Simulation summary

ScInGe₂O₇ in #5, neutral interstitial In (Inᵢ), supercell of 33 atoms by N12 => computed largest Eg near the Fermi energy 1.578 eV, computed energy separation between the highest filled and lowest empty states 0.000 eV